First-principles data

Crystal, Space group, Case, Method, Remark, Result
InKO₂, No. 166, "zinc-on-indium substitution, 1/7 substitution", r2SCAN, -, net spin magnetization integrated over the cell 1 Bohr magnetons; largest atomic spin magnetic moment 0.139 Bohr magnetons
Mn₃VTe₈, -, "gallium-on-manganese substitution in a sheet, 1/9 substitution", BEEF-vdW, doubtful, net spin magnetization integrated over the cell 27.49 Bohr magnetons
Mn2FeWO6, R3, "neutral Cu interstitial, 40-atom cell", HISS, -, net spin magnetization integrated over the cell 15 Bohr magnetons; largest atomic spin magnetic moment 4.333 Bohr magnetons
InTlK₂O₄, No. 10, "neutral thallium vacancy, supercell size: 32 atoms", PBEsol, -, net spin magnetization integrated over the cell 3 Bohr magnetons; largest atomic spin magnetic moment 0.326 Bohr magnetons
HgSe, No. 136, "copper-on-mercury substitution, 1/16 substitution", TPSSh, -, net spin magnetization integrated over the cell 1 Bohr magnetons; largest atomic spin magnetic moment 0.119 Bohr magnetons
CuSrO₂, No. 63, "manganese-on-copper substitution, 1/8 substitution", HSE03, doubtful, net spin magnetization integrated over the cell 8 Bohr magnetons
Tl3FeCl5, Fmmm, "Cd substituting for Tl (9-fold site), 1 in 12", BLYP+U, -, net spin magnetization integrated over the cell 15 Bohr magnetons; largest atomic spin magnetic moment 3.594 Bohr magnetons
CsMnCrF6, P312, "neutral Li interstitial, 27-atom cell", LDA+U, -, net spin magnetization integrated over the cell 25 Bohr magnetons; largest atomic spin magnetic moment 4.540 Bohr magnetons
ZnVF5, C2/c, "neutral Zn vacancy, 28-atom cell", r2SCAN+rVV10, -, net spin magnetization integrated over the cell 6 Bohr magnetons; largest atomic spin magnetic moment 1.235 Bohr magnetons
tetragonal WCaO₄, -, "manganese-on-tungsten substitution, 25% Mn-doped", LDA+U, -, net spin magnetization integrated over the cell 0.998 Bohr magnetons; largest atomic spin magnetic moment 0.924 Bohr magnetons
Al₂In₂BAs₅, No. 160, "neutral indium vacancy (site 1 of 2), supercell size: 40 atoms", HSE06, doubtful, net spin magnetization integrated over the cell 0.500 Bohr magnetons; largest atomic spin magnetic moment 0.094 Bohr magnetons
matlockite-type BaFBr, No. 129, "selenium-on-bromine substitution, 1/8 substitution", PBEsol+D3(BJ), -, net spin magnetization integrated over the cell 1 Bohr magnetons; largest atomic spin magnetic moment 0.342 Bohr magnetons
AlRbSbH, No. 160, "neutral hydrogen vacancy, supercell size: 32 atoms", r2SCAN, -, net spin magnetization integrated over the cell 1 Bohr magnetons; largest atomic spin magnetic moment 0.213 Bohr magnetons
LiNbO3-type TaLiO₃, -, "calcium-on-lithium substitution, 1/8 substitution", mBJ, doubtful, net spin magnetization integrated over the cell 0.227 Bohr magnetons; largest atomic spin magnetic moment 0.058 Bohr magnetons
Magnéli phase Ti₅O₉, -, "calcium-on-titanium substitution (site 5 of 6), 1/10 substitution", HSE06, -, net spin magnetization integrated over the cell 2 Bohr magnetons; largest atomic spin magnetic moment 0.657 Bohr magnetons
In₂CdO₄, No. 141, "gadolinium-on-indium substitution, 1/8 substitution", LDA (VWN), -, net spin magnetization integrated over the cell 7 Bohr magnetons; largest atomic spin magnetic moment 6.869 Bohr magnetons
fergusonite TaGdO₄, No. 15, "europium-on-gadolinium substitution, 1/4 substitution", r2SCAN, -, net spin magnetization integrated over the cell 27 Bohr magnetons; largest atomic spin magnetic moment 6.751 Bohr magnetons
HfTi5N4O6, Cm, "V substituting for Ti (site 2 of 5), 1 in 15", optPBE-vdW, -, net spin magnetization integrated over the cell 0.998 Bohr magnetons; largest atomic spin magnetic moment 0.753 Bohr magnetons
Ta₂NiO₆, No. 136, "indium-on-tantalum substitution, 1/8 substitution", r2SCAN, -, net spin magnetization integrated over the cell 6 Bohr magnetons; largest atomic spin magnetic moment 1.668 Bohr magnetons
Cr2ZnC, P63/mmc, "neutral Zn vacancy, 32-atom cell", PBEsol, doubtful, net spin magnetization integrated over the cell 5.032 Bohr magnetons; largest atomic spin magnetic moment 0.398 Bohr magnetons
Ru₄YLa, No. 216, "cobalt-on-ruthenium substitution, 1/16 substitution", PBEsol, doubtful, net spin magnetization integrated over the cell 0.706 Bohr magnetons; largest atomic spin magnetic moment 0.844 Bohr magnetons
CoPt9Sn2, P4/mmm, "neutral Pt-on-Sn antisite, 24-atom cell", BEEF-vdW, not the ground state; doubtful, net spin magnetization integrated over the cell 7.098 Bohr magnetons
ZnLu₂O₄, No. 12, "neutral interstitial lutetium, supercell size: 28 atoms", PBEsol, -, net spin magnetization integrated over the cell 1 Bohr magnetons; largest atomic spin magnetic moment 0.057 Bohr magnetons
Sb2SeTe2, Pnma, "As substituting for Se, 1 in 8", PBEsol, "doubtful: the moment doesn't fit the electron count, so bands are partly filled on this k-mesh", net spin magnetization integrated over the cell 0.695 Bohr magnetons; largest atomic spin magnetic moment 0.220 Bohr magnetons